r2SCAN-L run on MoLi2NaO4 [I-42m, #121] finished: maximum local spin moment = 0.726 Bohr magnetons, median optical transition energy E_med = 6.870 eV